When the Ga₅NP₃As (100) surface (Imm2, No. 44) (3.8 Å film) is calculated with GGA-PBEsol, the surface energy σ is 0.6 J/m^2.

We ran GGA-PBE on the Li₃PS₂Se₂ (100) surface (P4̄2₁m, No. 113) (15.4 Å film) and found that its surface energy σ is 0.2 J/m^2.

When the (100) surface of Ni2GeSi (P21) (9.1 Å film) is calculated with RPBE (remark: doubtful: it includes the strain energy of another functional's geometry), the surface energy σ is 0.2 J/m^2.

When the TaNbN₂ (112̄0) surface (P6̄m2, No. 187) (4.4 Å film) is calculated with GGA-PBEsol, the surface energy σ is 2.8 J/m^2.

When the (101) surface of Pt2Si (I4/mmm) (9.8 Å film) is calculated with GGA-PBE (remark: doubtful: it includes the strain energy of another functional's geometry), the surface energy σ is 1.3 J/m^2.

We ran revPBE on the B1 lead sulphide (110) surface (10.6 Å film) (remark: doubtful: it includes the strain energy of another functional's geometry) and found that its surface energy σ is 0.4 J/m^2.

When the (100) surface of In6Al (C2/m) (17.5 Å film) is calculated with GGA-PBE, the surface energy σ is 0.3 J/m^2.

We ran GGA-PBE on the TaWGe₂Si₂ (010) surface (Amm2, No. 38) (7.0 Å film) (remark: doubtful: it includes the strain energy of another functional's geometry) and found that its surface energy σ is 1.9 J/m^2.

When the (111) face of dipotassium hexachlorotungstate (K₂WCl₆) (Fm3̄m, No. 225) (17.3 Å film) is calculated with GGA-PBE, the surface energy σ is 0.1 J/m^2.

We ran GGA-PBE on the (111) face of vacancy-ordered double perovskite cesium hexaiodostannate(IV) (20.0 Å film) (remark: doubtful: it includes the strain energy of another functional's geometry) and found that its surface energy σ is 0.1 J/m^2.

When the (110) surface of tetragonal LaC2 (I4/mmm) (14.0 Å film) is calculated with DFT-LDA, the surface energy σ is 0.8 J/m^2.

When the (112̄0) face of caesium hexafluoroarsenate (CsAsF₆) (R3̄, No. 148) (7.4 Å film) is calculated with PET-OMAD-S (machine-learned potential), the surface energy σ is 0.1 J/m^2.

When the TiNiCu (110) surface (I4mm, No. 107) (6.5 Å film) is calculated with GGA-PBE (remark: doubtful: it includes the strain energy of another functional's geometry), the surface energy σ is 1.9 J/m^2.

We ran r²SCAN on the (010) surface of HfTa2NbC4 (C2/m) (7.9 Å film) and found that its surface energy σ is 3.5 J/m^2.

When the FeNi₃ZnAl₃ (110) surface (P4mm, No. 99) (10.3 Å film) is calculated with GGA-PBE, the surface energy σ is 1.7 J/m^2.

We ran PET-OMat-S (machine-learned potential) on the (311) face of nickel (Ni) (11.4 Å film) and found that its surface energy σ is 2.5 J/m^2. In the lab, Ni (Fm-3m) shows a mean surface energy of 2.28 J/m².

We ran GGA-PBE on the HfZrTi₂N₄ (100) surface (I4/mmm, No. 139) (8.8 Å film) (remark: doubtful: it includes the strain energy of another functional's geometry) and found that its surface energy σ is 1.4 J/m^2.

We ran SevenNet-l3i5+D3(BJ) (machine-learned potential) on the Rh2O3(II)-type aluminium oxide (100) surface (10.6 Å film) and found that its surface energy σ is 1.8 J/m^2. Experimentally, Al2O3 (phase not stated) has a mean surface energy of 0.905 J/m² (face).

We ran PET-OMAD-S+D3(BJ) (machine-learned potential) on the (010) face of cadmium monoantimonide (CdSb) (Pbca, No. 61) (12.2 Å film) and found that its surface energy σ is 0.7 J/m^2.

When the (110) face of zinc(II) selenide (ZnSe) (5.9 Å film) is calculated with revPBE (remark: doubtful: it includes the strain energy of another functional's geometry), the surface energy σ is 0.2 J/m^2. In the lab, it shows a surface energy of 0.6 J/m² ((110) face, fracture energy, fracture experiments).

When the (11-20) surface of GaAlP2 (P3m1) (7.6 Å film) is calculated with SCAN (remark: doubtful: it includes the strain energy of another functional's geometry), the surface energy σ is 0.9 J/m^2.

When the TiIrO₄ (010) surface (Cmmm, No. 65) (9.7 Å film) is calculated with r²SCAN, the surface energy σ is 1.1 J/m^2.

When the trigonal tellurium (0001) surface (P3₂21, No. 154) (4.0 Å film) is calculated with DFT-LDA, the surface energy σ is 0.7 J/m^2.

We ran EAM (force field) on the (100) surface of MoNi3 (Pmmn) (6.3 Å film) and found that its surface energy σ is 1.6 J/m^2.